crystal	space group	method	mean atomic volume [Å³/atom]
KInO2	R-3m, no. 166	DFT (PBEsol)	14.4